Compound	Case	Theory	Result
reactant-side complex on the gas-phase potential energy surface for MoO2Br2 + Si(OCH3)(OSiH3)3 → MoO(OSi(OSiH3)3)(CH3O)Br2	singlet; second reactant: a molecular model of a methoxy group; surface modeled: silica	ωB97X-D3(BJ)	ΔS(298 K, 1 bar) relative to separated reactants -211.1 J/(mol K); Hirshfeld group charge Q of the atoms originating from the first reactant -0.01 e
reactant complex of the gas-phase oxidative addition Ru(chd)(CO)2 + HI → RuH(chd)I(CO)2	singlet; chd: 1,3-cyclohexadiene	ωB97X-D3(BJ)	ΔS(298 K, 1 bar) relative to separated reactants -141.1 J/(mol K); Hirshfeld group charge Q of the atoms originating from the first reactant -0.17 e
product complex of the gas-phase ligand exchange Cu(acac)2 + Zn(C2H5)2 → Cu(C2H5)(acac) + Zn(C2H5)(acac)	doublet; acac: acetylacetonate	ωB97X-D3(BJ)	ΔS(298 K, 1 bar) relative to separated reactants -173.9 J/(mol K); length of the extra oxygen-zinc bond connecting the two reaction partners 2.06 Å; MBO(O–Zn) for the additional bond between reactants 1 and 2 0.26; Hirshfeld group charge Q of the atoms originating from the first reactant 0.06 e; sum of atomic spin populations over the first reactant 0.70
exit-channel complex of the gas-phase BCl3 + AlI3 → BCl2I + AlClI2 ligand exchange	singlet	ωB97X-D3(BJ)	ΔS(298 K, 1 bar) relative to separated reactants -144.1 J/(mol K); Hirshfeld group charge Q of the atoms originating from the first reactant -0.10 e
reactant complex of the gas-phase reaction HfCp2Cl2 + C6H5OH → Hf(OC6H5)CpCl2 + CpH	singlet; second reactant: a molecular model of a phenolic hydroxyl; surface modeled: an oxidised carbon mask, or a resist	ωB97X-D3(BJ)	ΔS(298 K, 1 bar) relative to separated reactants -177.4 J/(mol K); Hirshfeld group charge Q of the atoms originating from the first reactant 0.03 e
product complex for the gas-phase abstraction reaction GaF3 + SiH3 → GaF2 + SiH3F	doublet	ωB97X-D3(BJ)	ΔS(298 K, 1 bar) relative to separated reactants -120.9 J/(mol K); Hirshfeld group charge Q of the atoms originating from the first reactant -0.26 e; sum of atomic spin populations over the first reactant 0.99
the reactant complex of the gas-phase ligand exchange NbI5 + BH3 → NbHI4 + BH2I	singlet	ωB97X-D3(BJ)	ΔS(298 K, 1 bar) relative to separated reactants -120.0 J/(mol K); Hirshfeld group charge Q of the atoms originating from the first reactant 0.33 e
post-reaction complex for the gas-phase silyl transfer Ni(CH2CHCH2)2 + Si2H6 → Ni(CH2CHCH2)(SiH3) + SiH3CH2CHCH2	singlet	ωB97X-D3(BJ)	ΔS(298 K, 1 bar) relative to separated reactants -159.2 J/(mol K); r(C-Si) for the shorter additional inter-reactant bond 2.58 Å; C–Si Mayer bond order (shorter extra bond linking the reactants) 0.29; r(C-Si) for the longer additional inter-reactant bond 2.84 Å; Mayer BO (C-Si, longer additional reactant–reactant bond) 0.17; Hirshfeld group charge Q of the atoms originating from the first reactant 0.04 e
exit-channel complex of the gas-phase InF3 + Zn(C2H5)2 → In(C2H5)F2 + Zn(C2H5)F ligand exchange	singlet	ωB97X-D3(BJ)	ΔS(298 K, 1 bar) relative to separated reactants -161.0 J/(mol K); length of the extra fluorine-zinc bond connecting the two reaction partners 1.97 Å; MBO(F–Zn) for the additional bond between reactants 1 and 2 0.40; Hirshfeld group charge Q of the atoms originating from the first reactant -0.30 e
the product complex of the gas-phase ligand exchange Mo(N(CH3)2)4 + BH3 → MoH(N(CH3)2)3 + BH2N(CH3)2	singlet	ωB97X-D3(BJ) (ωB97X-V for some structures)	ΔS(298 K, 1 bar) relative to separated reactants -176.4 J/(mol K)
post-reaction complex for the gas-phase silyl transfer Nb(CH3O)5 + Si2H6 → Nb(CH3O)4(SiH3) + SiH3OCH3	singlet	ωB97X-D3(BJ)	ΔS(298 K, 1 bar) relative to separated reactants -189.3 J/(mol K); length of the extra oxygen-silicon bond connecting the two reaction partners 1.94 Å; MBO(O–Si) for the additional bond between reactants 1 and 2 0.51; Hirshfeld group charge Q of the atoms originating from the first reactant 0.27 e
entrance complex for the Al(CH3)2 + H2 abstraction channel of the gas-phase H + AlH(CH3)2 reaction	doublet	ωB97X-D3(BJ)	ΔS(298 K, 1 bar) relative to separated reactants -108.5 J/(mol K); length of the extra aluminum-hydrogen bond connecting the two reaction partners 1.71 Å; MBO(Al–H) for the additional bond between reactants 1 and 2 0.62; Hirshfeld group charge Q of the atoms originating from the first reactant 0.04 e; sum of atomic spin populations over the first reactant 0.69